First-principles data

When PbTiO3 (R-3) is calculated with r²SCAN+rVV10, the shortest Ti–O bond length is 1.95 angstrom and the shortest Pb–O bond length is 2.24 angstrom.
We ran DFT-r2SCAN on alpha-B and found that its NN B–B separation is 1.67 angstrom.
When As2SeS2 (P21/c) is calculated with r²SCAN+rVV10, the shortest As–S bond length is 2.26 angstrom and the shortest As–Se bond length is 2.45 angstrom.
We ran r²SCAN+rVV10 on As2S5 (Fdd2) and found that its NN S–S separation is 2.05 angstrom and its shortest As–S bond length is 2.27 angstrom.